First-principles data

compound  symmetry  functional  result
triclinic C9H9NO2S  P-1, #2  r²SCAN+rVV10  mean Bader charge (C) 0.06 e; mean Bader charge (H) 0.11 e; mean Bader charge (O) -1.39 e; mean Bader charge (N) -1.32 e; mean Bader charge (S) 2.62 e
orthorhombic LiO6P2Rb  Fdd2, #43  r2SCAN meta-GGA  mean Bader charge (Rb) 0.92 e; mean Bader charge (Li) 0.91 e; mean Bader charge (P) 3.86 e; mean Bader charge (O) -1.59 e
monoclinic IrO6SrY2  P2_1/c, #14  r2SCAN meta-GGA  mean Bader charge (Sr) 1.57 e; mean Bader charge (Y) 2.22 e; mean Bader charge (Ir) 1.74 e; mean Bader charge (O) -1.29 e
delta′-NTi2  -  r2SCAN meta-GGA  mean Bader charge (Ti) 1.03 e; mean Bader charge (N) -2.07 e
triclinic Cl8InSn2Y  P-1, #2  r²SCAN+rVV10  mean Bader charge (Y) 2.18 e; mean Bader charge (In) 0.83 e; mean Bader charge (Sn) 1.35 e; mean Bader charge (Cl) -0.71 e
Y4CoAt5  C2/m  r²SCAN+rVV10  mean Bader charge (Y) 1.56 e; mean Bader charge (Co) -2.63 e; mean Bader charge (At) -0.72 e
FeNi3Zn2  P4/mmm  r2SCAN meta-GGA  mean Bader charge (Fe) 0.40 e; mean Bader charge (Ni) -0.27 e; mean Bader charge (Zn) 0.21 e
triclinic MgO18Sr6W4  P1, #1  r²SCAN+U  mean Bader charge (Sr) 1.64 e; mean Bader charge (Mg) 1.76 e; mean Bader charge (W) 2.90 e; mean Bader charge (O) -1.29 e
trigonal Ba4LaNb3O15Ti  P3m1, #156  r2SCAN meta-GGA  mean Bader charge (Ba) 1.60 e; mean Bader charge (La) 2.21 e; mean Bader charge (Ti) 2.34 e; mean Bader charge (Nb) 2.79 e; mean Bader charge (O) -1.29 e
tetragonal B4PrRu4  I4_1/acd, #142  r2SCAN meta-GGA  mean Bader charge (Pr) 1.63 e; mean Bader charge (Ru) -0.15 e; mean Bader charge (B) -0.26 e
triclinic Cd2Cr2O7  P-1, #2  r²SCAN+U  mean Bader charge (Cd) 1.41 e; mean Bader charge (Cr) 2.11 e; mean Bader charge (O) -1.01 e
monoclinic C7H6CuIN4  C2, #5  r²SCAN+rVV10  mean Bader charge (Cu) 0.58 e; mean Bader charge (C) 0.51 e; mean Bader charge (N) -1.08 e; mean Bader charge (H) 0.12 e; mean Bader charge (I) -0.56 e
orthorhombic PdYbZn  Pnma, #62  r2SCAN meta-GGA  mean Bader charge (Yb) 1.37 e; mean Bader charge (Pd) -1.27 e; mean Bader charge (Zn) -0.10 e
orthorhombic AgBi2Pd2  Immm, #71  r2SCAN meta-GGA  mean Bader charge (Pd) -0.39 e; mean Bader charge (Ag) 0.00 e; mean Bader charge (Bi) 0.39 e
tetragonal Ge2NSc2V2  I4/mmm, #139  r2SCAN meta-GGA  mean Bader charge (Sc) 1.57 e; mean Bader charge (V) 1.10 e; mean Bader charge (Ge) -1.76 e; mean Bader charge (N) -1.83 e
cubic CdCs2F6Ni  Fm-3m, #225  r²SCAN+U  mean Bader charge (Cs) 0.92 e; mean Bader charge (Cd) 1.50 e; mean Bader charge (Ni) 1.50 e; mean Bader charge (F) -0.80 e
Sr6N3BrF2  P-3m1  r2SCAN meta-GGA  mean Bader charge (Sr) 1.44 e; mean Bader charge (N) -2.00 e; mean Bader charge (Br) -0.84 e; mean Bader charge (F) -0.91 e
orthorhombic NpO6PbRb  Imma, #74  r2SCAN meta-GGA  mean Bader charge (Rb) 0.93 e; mean Bader charge (Pb) 2.19 e; mean Bader charge (Np) 2.96 e; mean Bader charge (O) -1.01 e
orthorhombic O9Tc2V  Cmc2_1, #36  r²SCAN+rVV10  mean Bader charge (V) 2.18 e; mean Bader charge (Tc) 2.63 e; mean Bader charge (O) -0.83 e
monoclinic F2Gd2MgNa2O12Si4  P2_1/c, #14  r2SCAN meta-GGA  mean Bader charge (Na) 0.90 e; mean Bader charge (Gd) 2.25 e; mean Bader charge (Mg) 1.77 e; mean Bader charge (Si) 3.32 e; mean Bader charge (O) -1.64 e; mean Bader charge (F) -0.86 e
orthorhombic BaGe6Ru3  Cmcm, #63  r2SCAN meta-GGA  mean Bader charge (Ba) 1.29 e; mean Bader charge (Ru) -0.50 e; mean Bader charge (Ge) 0.04 e
wadsleyite (Mg2SiO4)  Imma  r2SCAN meta-GGA  mean Bader charge (Mg) 1.76 e; mean Bader charge (Si) 3.31 e; mean Bader charge (O) -1.70 e
monoclinic CuNpO6Sr2  C2/m, #12  r²SCAN+U  mean Bader charge (Sr) 1.64 e; mean Bader charge (Cu) 1.23 e; mean Bader charge (Np) 2.71 e; mean Bader charge (O) -1.20 e
monoclinic Au2Br2ORb6  C2/m, #12  r²SCAN+rVV10  mean Bader charge (Rb) 0.79 e; mean Bader charge (Au) -0.81 e; mean Bader charge (O) -1.48 e; mean Bader charge (Br) -0.83 e
monoclinic Co2NbSn2V  Pm, #6  r2SCAN meta-GGA  mean Bader charge (Nb) 1.13 e; mean Bader charge (V) 1.05 e; mean Bader charge (Co) -1.02 e; mean Bader charge (Sn) -0.07 e
C12H10BiI3N2  P-1  r²SCAN+rVV10  mean Bader charge (N) -1.36 e; mean Bader charge (H) 0.08 e; mean Bader charge (C) 0.16 e; mean Bader charge (Bi) 1.38 e; mean Bader charge (I) -0.49 e
hexagonal Mo4PdZr9  P6_3/mmc, #194  r2SCAN meta-GGA  mean Bader charge (Zr) 0.84 e; mean Bader charge (Mo) -1.33 e; mean Bader charge (Pd) -2.28 e
Sc2S3  C2/m  r2SCAN meta-GGA  mean Bader charge (Sc) 1.88 e; mean Bader charge (S) -1.25 e
KZnInCl4  P21/m  r²SCAN+rVV10  mean Bader charge (K) 0.87 e; mean Bader charge (Zn) 1.13 e; mean Bader charge (In) 0.83 e; mean Bader charge (Cl) -0.71 e
rhombohedral Bi3SbTe6  R-3m, #166  r²SCAN+rVV10  mean Bader charge (Bi) 0.77 e; mean Bader charge (Sb) 0.61 e; mean Bader charge (Te) -0.49 e
cubic HfRu2Zr  Fm-3m, #225  r2SCAN meta-GGA  mean Bader charge (Hf) 1.55 e; mean Bader charge (Zr) 1.58 e; mean Bader charge (Ru) -1.56 e
Pd8Sn2As  P4/mmm  r2SCAN meta-GGA  mean Bader charge (Pd) -0.23 e; mean Bader charge (Sn) 0.85 e; mean Bader charge (As) 0.14 e